Simulation summary

We ran DFT (LDA) on a bilayer of HfSSe (Se-Hf-S from the bottom) on SnS2 sliding from AbC AcB to AbC BaC stacking (sites lettered from the bottom, anions in capitals, strained to a common lattice) (remark: not checked against measurements) and found that its peak interlayer shear stress out of AbC BaC stacking is 465 MPa.